{"formula": "zinc-blende AsGa", "sg": "F-43m", "case": "Ga(As)–Si(As) complex, charge +1, spin 1, about Cs symmetry, nucleus: As with 4 Ga at 2.43 to 2.47 Å, 4.11 Å from the atom with the most spin, mean of 2 alike", "xc": "HSE06", "remark": "the ground state is unsure", "⁷⁵As nuclear quadrupole coupling constant [MHz]": 21.8, "quadrupolar asymmetry parameter ηQ": 0.36, "Voronoi atomic spin population ρ [electrons]": 0.051, "spin-up minus spin-down s occupation in the atom's PAW sphere [electrons]": 0.002, "integrated p spin density inside the atomic PAW sphere [electrons]": 0.029, "d contribution to the site's PAW-sphere spin magnetisation [electrons]": 0.001}